Calculated properties

Compound	Space group	Case	Method	Remark	Result	experiment
WSi	P2₁3, #198	-	G₀W₀@r²SCAN	-	hot-electron lifetime at 2 eV (G0W0) 4.4 fs; hot-electron inelastic mean free path at 2 eV calculated with G0W0 1.1 nm; hot-electron inelastic mean free path at 5 eV calculated with G0W0 0.7 nm; hot-hole lifetime at 2 eV (G0W0) 7.2 fs; hole IMFP at 2 eV (G0W0) 2.2 nm	-
MgZnSnO4	P4122	-	DFT-r2SCAN	-	average volume per atom 11.4 Å³ per atom	-
LaHg2Bi	P4/mmm	-	DFT-PBEsol	-	net magnetization 0.00 Bohr magnetons per atom	-
Sn₅Te₆	C2/m, #12	temperature: 300	Boltzmann equation in the hybrid HSE06	without scattering by electrons; metallic, and in good metals electrons carry most of the heat; the lattice part leaves out scattering by electrons, so may be too high	average lattice thermal conductivity at 300 K (HSE06) 1 W/mK; lowest principal lattice thermal conductivity (LTC) at 300 K from an HSE06 phonon BTE calculation 0.86 W/mK; κph anisotropy ratio (max/min, 300 K, HSE06-BTE) 1.51	-
Cs2Zn3SnP4	Cm	-	Slack's formula on r²SCAN+rVV10's elastic constants	-	κ_lat at 300 K from Slack's equation 5.2 W/mK	-
CsTaS₃	P6₃mc, #186	-	an optimally tuned hybrid with spin-orbit coupling	-	calculated electronic band gap 1.47 eV	-
ordered Mg₀.₅Zn₀.₅Se	P4̄m2, #115	-	DFT-r2SCAN	-	calculated electronic band gap 2.43 eV	-
CeMgAu	P6̄2m, #189	-	DFT-r2SCAN	-	density ρ 8.14 g cm⁻³; energy relative to competing phases -41 meV atom⁻¹; E_coh 3.68 eV/atom; DOS(EF) 0.93 per eV per atom	-
pyrochlore Y₂Mn₂O₇	-	-	r²SCAN with the gap of HSE06, with independent particles	-	k_film(193 nm) 1.07; Re(ñ) of the film at 193 nm 1.64	-
Rh₂UO₆	P4₂/mnm, #136	-	DFT-HSE06	-	κ_lat (a axis, 300 K, HSE06 BTE) 28.89 W/mK; bb component of the lattice thermal conductivity tensor at 300 K (BTE with HSE06 force constants) 28.89 W/mK; κL along c at 300 K (HSE06, phonon BTE) 34.32 W/mK; phonon mean free path at 50% cumulative lattice thermal conductivity at 300 K (BTE, HSE06) 105.0 nm; mean phonon thermal conductivity κph at 300 K for isotopically pure material (Boltzmann transport, HSE06) 30.81 W/mK; 4-phonon scattering normalised by total scattering for heat-transporting modes at 300 K (phonon Boltzmann equation, HSE06 hybrid DFT) 2.2 %	-
Ta5W2	I4/mmm	(107) surface	DFT-r2SCAN	-	electron work function 4.87 eV	-
lithiowodginite (LiTa₃O₈)	-	(221̄)-oriented surface	DFT-r2SCAN	-	surface energy σ 1.02 J m⁻²	-
Ba₂OTe	P4/nmm, #129	-	r²SCAN+rVV10	-	E_f -2.26 eV/atom	-
YCuS₂	P6₃/mmc, #194	-	DFT-HSE06	-	calculated minimum direct band gap 3.53 eV	-
HgCdTeSe	R3m, #160	-	DFT-HSE06	-	calculated electronic band gap 0.40 eV	-
Nb₂CrB₂	P4/mbm, #127	-	DFT-r2SCAN	-	spectral width of the hyperbolic region 0.00 eV; metric chroma (C*) 3; L* 79; color coordinate a* 0.00; b* component in CIE L*a*b* color space 3; smallest eigenvalue of the plasma frequency tensor 2.79 eV	-
K₄GeSe₄	P4̄3n, #218	-	r²SCAN+rVV10	-	calculated minimum direct band gap 2.62 eV	-
cassiterite (SnO₂)	-	-	an independent-particle absorption spectrum (r²SCAN, shifted to HSE06's gap)	-	calculated optical absorption edge minus bandgap 0.79 eV; refractive-index anisotropy at 589 nm 0.073; index of refraction at 589 nm 1.97	size of the birefringence 0.0973 (cassiterite, at 578 nm, 289 K), refractive index 1.9968 (cassiterite, at 589 nm)
BaY2NiO5	Immm	(010) surface	r²SCAN+U	-	IP 5.53 eV	-
La₄Ti₂SnO₁₂	R3̄, #148	-	DFT-r2SCAN	-	density ρ 6.62 g cm⁻³; energy relative to competing phases 36 meV atom⁻¹; E_coh 6.65 eV/atom	-
CoB	Pnma, #62	-	the RPA on the bulk modulus (on r²SCAN's orbitals)	-	random phase approximation (RPA) bulk modulus B 314 GPa	-
AgMg₂InTe₄	I4̄2m, #121	-	G₀W₀@r²SCAN, with spin-orbit coupling where it matters, at 300 K	-	valence-band density of states mass from G₀W₀ 1.00 m0	-
BaAg₂GeS₄	I4̄2m, #121	-	r²SCAN with independent particles and HSE06's gap, where absorption reaches 1 per μm	by direct transitions alone, 1.20 eV above the indirect gap	absorption onset (α = 1 μm⁻¹) 2.91 eV	-
Ba₅W₂N₇	P1̄, #2	-	DFT-r2SCAN	-	total (electronic + ionic) dielectric constant 17.0	-
Lu2MgS4	Pnma	(111) surface	DFT-r2SCAN	-	surface energy σ 0.78 J m⁻²	-
Li₂EuGeSe₄	I4̄2m, #121	-	DFT-r2SCAN	-	density ρ 4.85 g cm⁻³; energy relative to competing phases -11 meV atom⁻¹; E_coh 3.70 eV/atom	-
Y₂CuAu	P2₁/m, #11	-	DFT-r2SCAN	-	electrical resistivity due to phonon scattering at 300 K along the least resistive direction 38.32 μΩ cm	-
CaNi₂Ge₂	I4/mmm, #139	-	r²SCAN, from the optical spectrum	-	ħω_p (Drude) 5.32 eV	-
Zr2ZnAs	P21/m	-	DFT-r2SCAN	-	electrical resistivity due to phonon scattering at 300 K along the least resistive direction 14.83 μΩ cm	-
BaB₂Se₆	Cmce, #64	-	r²SCAN+rVV10	-	E_f -0.69 eV/atom	-
LuBeGe	P6̄m2, #187	-	DFT-r2SCAN	-	net magnetization 0.00 Bohr magnetons per atom	-
ScFe₂B₂	Cmmm, #65	-	DFT-r2SCAN	-	E_f -0.28 eV/atom	-